[RPBE//r²SCAN+rVV10] bare Mo(110), reaction MoO2Br2 → MoOBr2* + O*, 1.12 nm² cell (remark: not checked against measurements): final-state energy with products adsorbed, relative to reactants at infinite separation = -3.34 eV
[ωB97M-V//r²SCAN+rVV10] OH-covered a-SiO2 with 4.1 OH nm⁻², reaction O-H* + O-Hf(NEtMe)3* → (O)2Hf(NEtMe)2* + HNEtMe (later ligand exchange; following O-H* + Hf(NEtMe)4 → O-Hf(NEtMe)3* + HNEtMe; the grafted Hf is bonded to one O of the surface), 1.45 nm² cell (remark: not checked against measurements; may be largely strain; one patch of a glass that a learned potential made): reaction energy with products at infinite separation = -0.07 eV, reaction energy with products still adsorbed = -0.76 eV, energy cost of desorbing the gaseous product from the surface = 0.69 eV
[rev-vdW-DF2//r²SCAN+rVV10] Ru(0001) surface, no adsorbates or surface termination groups, reaction AlMe2(OiPr) → AlMe(OiPr)* + Me* (dissociative adsorption), 1.01 nm² cell (remark: not checked against measurements): reaction energy relative to the separated reactants = -2.41 eV, energy of reaction from isolated reactants to product, at the best site identified = -2.72 eV